Computed values

With GGA-PBEsol, we obtain for Hf4RhPd in P4/mmm a C33 of 184.1 GPa, a C44 of 79.73 GPa, a Drude plasma energy ħω_p averaged over directions of 4.351 eV, an in-plane Drude plasma frequency of 4.588 eV, a Drude plasma frequency for light polarized along c of 3.833 eV and a direction-averaged resistivity scaling figure of merit (ρ_0λ) of 11.99 10⁻¹⁶ Ω m².
Calculations on HfTaNbC₃ in No. 107 with GGA-PBEsol yield a C33 of 678.9 GPa, a C44 of 185.0 GPa, a Drude plasma energy ħω_p averaged over directions of 6.439 eV, an in-plane Drude plasma frequency of 6.303 eV, a Drude plasma frequency for light polarized along c of 6.702 eV and a direction-averaged resistivity scaling figure of merit (ρ_0λ) of 9.239 10⁻¹⁶ Ω m².
Calculations on RuPt2Al4 in R-3m with GGA-PBEsol yield a C33 of 299.5 GPa, a C44 of 82.28 GPa, a Poisson's ratio ν_H in the Hill approximation of 0.284, a polycrystalline longitudinal sound velocity of 5.596 km/s, a speed of sound (shear waves, polycrystal) of 3.075 km/s and a Θ_D (elastic) of 413.8 K.
With GGA-PBEsol, we obtain for Al₂SbBi in No. 115 a C33 of 71.93 GPa, a C44 of 33.00 GPa, a Poisson's ratio ν_H in the Hill approximation of 0.274, a polycrystalline longitudinal sound velocity of 3.981 km/s, a speed of sound (shear waves, polycrystal) of 2.222 km/s and a Θ_D (elastic) of 235.4 K.
Calculations on Hf3ZrV2N6 in P-6m2 with GGA-PBEsol yield a C33 of 569.6 GPa, a C44 of 107.0 GPa, a Poisson's ratio ν_H in the Hill approximation of 0.282, a polycrystalline longitudinal sound velocity of 6.657 km/s, a speed of sound (shear waves, polycrystal) of 3.668 km/s and a Θ_D (elastic) of 556.2 K.
With GGA-PBEsol, we obtain for TiCr5Ga2 in P-4m2 a C33 of 347.6 GPa, a C44 of 73.89 GPa, a Poisson's ratio ν_H in the Hill approximation of 0.309, a polycrystalline longitudinal sound velocity of 6.662 km/s, a speed of sound (shear waves, polycrystal) of 3.501 km/s and a Θ_D (elastic) of 506.0 K.
With r²SCAN, we obtain for gamma-MoC in P-6m2 a C33 of 895.7 GPa, a C44 of 261.2 GPa, a highest zone-center phonon frequency of the computed cell of 634.9 1/cm, a Poisson's ratio ν_H in the Hill approximation of 0.217, a polycrystalline longitudinal sound velocity of 8.997 km/s and a speed of sound (shear waves, polycrystal) of 5.407 km/s. In the lab, MoC (hexagonal) shows a Poisson's ratio of 0.204.
Calculations on Rb₂CdCl₂Br₂ in No. 139 with GGA-PBEsol yield a C33 of 34.34 GPa, a C44 of 4.20 GPa, a Poisson's ratio ν_H in the Hill approximation of 0.326, a polycrystalline longitudinal sound velocity of 2.827 km/s, a speed of sound (shear waves, polycrystal) of 1.436 km/s and a Θ_D (elastic) of 150.2 K.
With GGA-PBEsol, we obtain for V₄Pt in No. 166 a C33 of 360.4 GPa, a C44 of 107.0 GPa, a Poisson's ratio ν_H in the Hill approximation of 0.327, a polycrystalline longitudinal sound velocity of 5.895 km/s, a speed of sound (shear waves, polycrystal) of 2.988 km/s and a Θ_D (elastic) of 421.8 K.
Calculations on RhAuSn₂ in No. 164 with GGA-PBEsol yield a C33 of 241.6 GPa, a C44 of 53.65 GPa, a Drude plasma energy ħω_p averaged over directions of 6.781 eV, an in-plane Drude plasma frequency of 7.510 eV, a Drude plasma frequency for light polarized along c of 5.015 eV and a direction-averaged resistivity scaling figure of merit (ρ_0λ) of 10.15 10⁻¹⁶ Ω m².
With GGA-PBEsol, we obtain for BaAl₂TiO₆ in No. 148 a C33 of 204.5 GPa, a C44 of 23.93 GPa, a Poisson's ratio ν_H in the Hill approximation of 0.295, a polycrystalline longitudinal sound velocity of 6.783 km/s, a speed of sound (shear waves, polycrystal) of 3.660 km/s and a Θ_D (elastic) of 513.0 K.
Calculations on CuAl2-type Ta2Ni in I4/mcm with GGA-PBEsol yield a C33 of 398.1 GPa, a C44 of 91.86 GPa, a Poisson's ratio ν_H in the Hill approximation of 0.334, a polycrystalline longitudinal sound velocity of 4.786 km/s, a speed of sound (shear waves, polycrystal) of 2.391 km/s and a Θ_D (elastic) of 322.3 K.